Simulation summary

a-SiO2 with an OH site density of 4.1 sites/nm², reaction O-[C3H9Si]* + RuCp2 → O-Ru(C5H5)* + [C3H9Si]C5H5 (RuCp2 = bis(cyclopentadienyl)ruthenium) at a full inhibitor layer of (dimethylamino)trimethylsilane (bound by SiMe3(NMe2) + H* → SiC3H9* + C2H7N; 2.8 per nm²), in-plane cell area 1.45 nm² / HSE06-D3(BJ)//r2SCAN+rVV10 (remark: not checked against measurements; a higher saddle may lie on the way; one patch of a glass that a learned potential made; the slab has a lower form) / transition-state energy relative to the separated reactants 3.81 eV / activation energy E_a referenced to the adsorbed state 4.38 eV
TiN(111) with a full monolayer of O at the next-layer N lattice sites and 1/3 ML H bonded to O, reaction O-H* + RuO4 → O* and (RuO4·H)*, in-plane cell area 0.93 nm² / optB88-vdW//r2SCAN+rVV10 (remark: r2SCAN+rVV10 missed its lab check on barriers) / transition-state energy relative to the separated reactants -3.06 eV